* Ca₃SnF₂ (space group Cmcm): DFT-LDA (remark: doubtful: it includes the strain energy of another functional's geometry) formation energy -2.46 eV/atom
* Mg₄ZnSeTe₄ (space group Cm), under biaxial strain of +1.5% in the (001) plane: DFT (PBEsol) (remark: doubtful) hole mass (harmonic mean over directions) 0.378 m_e
* MgCoZn₄O₆ (space group P3): HSE06 hybrid DFT (remark: doubtful: it includes the strain energy of another functional's geometry) formation energy -1.76 eV/atom
* MnFe₂PtPd₂ (space group P2/m): AM05 (remark: not the ground state) density of states within about 0.2 eV of the Fermi level 0.687 states/eV per atom, spin polarisation near the Fermi level -46.44 %, largest spin moment on one atom 3.510 μB
* ZrPt₃ (space group I4/mmm), keeping the ZrAl₃ lattice: r2SCAN meta-GGA elastic constant C13 110.4 GPa, elastic constant C33 218.0 GPa, elastic constant C44 64.73 GPa, Poisson's ratio (Hill average) 0.316, longitudinal speed of sound in a polycrystal 4.062 km/s, transverse speed of sound in a polycrystal 2.107 km/s
* Ti₃VRh₄ (space group I4/mmm): DFT (PBEsol) density 8.886 g/cm³, mean distance to the nearest neighbour 2.660 Å, lattice constant a 5.739 Å, lattice constant c 6.879 Å, mean distance from the Ti site to its 12 nearest neighbours 2.730 Å
* NbCo₄Ti₅ (space group P4/mmm), 3 GPa: PBEsol+DMFT largest lasting moment of a d shell in the paramagnet 0.479 μB, largest instantaneous moment of a d shell 1.757 μB, mass enhancement of the quasiparticles 1.560
* C3Si (space group Pmma): HSE06 hybrid DFT volume 7.9 Å³/atom
* Sc₄NiPt₂Pd (space group R3̄m): MACE-MPA-0 (machine-learned potential) bulk modulus 120 GPa
* Zr₄MoCN₄ (space group Imm2): HSE06 hybrid DFT computed band gap 0.00 eV
* C₂₀Cl₁₄N₄ (space group P1̄), 3 GPa: HSE12 computed smallest direct gap 2.306 eV
* Co12Ag3Pd (space group P-6m2): EAM (force field) shear modulus (Hill average) 52.84 GPa, Young's modulus (Hill average) 142.9 GPa, elastic constant C11 233.4 GPa, elastic constant C12 139.8 GPa, elastic constant C13 110.7 GPa, elastic constant C33 266.0 GPa